First-principles data

Compound; Symmetry; Case; Theory; Result
Mo3VS8; Imm2; -; r2SCAN+rVV10; density of states within about 0.4 eV of the Fermi energy 0.270 states/eV per atom
orthorhombic IrCo6Ag5; Cmmm, #65; -; DFT-HSE06; "density of states within about 0.4 eV of the Fermi energy 0.290 states/eV per atom; spin polarisation in the vicinity of the Fermi level -30.93 %; maximum spin magnetic moment on a single atom 2.151 μ_B"
trigonal VPtS3Se; P3m1, #156; alternating spin-up and spin-down (0001) planes; TM; "density of states within about 0.4 eV of the Fermi energy 0.379 states/eV per atom; maximum spin magnetic moment on a single atom 1.175 μ_B"
tetragonal AgMg5; I4/mcm, #140; in the unit cell of AgCd5; DFT-r2SCAN; density of states within about 0.4 eV of the Fermi energy 0.366 states/eV per atom
orthorhombic Hg2Sn2AsSb3; Fmm2, #42; -; DFT-HSE06; density of states within about 0.4 eV of the Fermi energy 0.080 states/eV per atom
monoclinic Ge5Si4C3; Pm, #6; strained +5.4% in shear between [001] and [010]; MS2; density of states within about 0.4 eV of the Fermi energy 0.066 states/eV per atom
orthorhombic Ag3AlS4; Pmm2, #25; -; PBEsol+D3; density of states within about 0.4 eV of the Fermi energy 0.633 states/eV per atom
FePt6Cu; I4/mmm; -; DFT-PBEsol; "density of states within about 0.4 eV of the Fermi energy 0.996 states/eV per atom; maximum spin magnetic moment on a single atom 3.099 μ_B"
tetragonal BaSrZrTaO6; P4/nmm, #129; strained +2.25% in shear between [001] and [110]; DFT-PBEsol; "density of states within about 0.4 eV of the Fermi energy 0.189 states/eV per atom; E(ε) − E(0) 1.463 meV per atom; shearing stress (τ) 1.485 GPa"
orthorhombic Sc2HfNiCu2Al3; Ima2, #46; -; DFT-r2SCAN; "density of states within about 0.4 eV of the Fermi energy 0.455 states/eV per atom; ΔE relative to the Amm2 configuration -4.382 meV per atom"
trigonal IrCoCu2Al6; P-3m1, #164; ordered, space group P-3m1, 33% unlike pairs; DFT-r2SCAN; "density of states within about 0.4 eV of the Fermi energy 0.262 states/eV per atom; ΔE relative to the P3m1 configuration 0.238 meV per atom"
monoclinic Zr3Hf5Si8; Pm, #6; in the unit cell of Zr3Ti5Si8; DFT-PBEsol; density of states within about 0.4 eV of the Fermi energy 0.255 states/eV per atom
trigonal NbMo3S2Se6; P3m1, #156; -; HLE17; density of states within about 0.4 eV of the Fermi energy 0.234 states/eV per atom
orthorhombic Mg6Zr3Sc5; Amm2, #38; ordered, space group Amm2, 25% unlike pairs; MVS; density of states within about 0.4 eV of the Fermi energy 0.680 states/eV per atom
monoclinic Y6Ag4AlGa; C2/m, #12; +2.4% biaxial strain in (010), no Poisson relaxation; BEEF-vdW; density of states within about 0.4 eV of the Fermi energy 0.932 states/eV per atom
Zr3Bi2Sn; Cmcm; -; DFT-HSE06; density of states within about 0.4 eV of the Fermi energy 0.595 states/eV per atom